Simulation summary

When D022 NbAl3 [I4/mmm] (+1% biaxial strain in the (110) plane) is calculated with PET-OMAD-S (machine-learned potential), the elastic strain energy is 2.653 meV per atom and the mean in-plane normal stress in the tension-positive convention is 2.615 GPa.
We ran DFT-PBEsol on Mn2Ga5 [P4/mbm] (-3% biaxial strain in the (001) plane) (remark: doubtful) and found that its elastic strain energy is 25.57 meV per atom.
When SrTa4O11 [P6322] (+2% uniaxial strain along [1-100], other dimensions held) is calculated with MACE-MPA-0 (machine-learned potential), the elastic strain energy is 3.398 meV per atom and the uniaxial stress σ (positive in tension) is 3.938 GPa.
When orthorhombic Ta₂O₅ [Pmmn] (-0.5% uniaxial strain along [100]) is calculated with DFT-PBEsol, the elastic strain energy is 0.310 meV per atom and the uniaxial stress σ (positive in tension) is -1.298 GPa.